Calculated properties

LiAg, (10-10) thin film, ~8 Å thick, outermost Li replaced by Au; PBE; mean distance to the nearest neighbour 2.693 Å; height between the outermost atoms 6.602 Å; distance from a replaced site to the nearest atom of the rest of the film 2.635 Å
MgZnSSe(11-20) (R3m), 8.1 Å thin film; r2SCAN; mean distance to the nearest neighbour 2.358 Å; distance between the film's outermost nuclei 6.689 Å; shortest distance between two atoms 2.275 Å